Calculated properties

When Zr3TaC2 (zirconium tantalum carbide) (C2/m) is calculated with OFR2 (remark: doubtful: the cells may differ in a second way, such as a distortion that only some of them made, so their differences needn't come from the stated change), the relative energy vs. P-3m1 ordering is -16.15 meV per atom.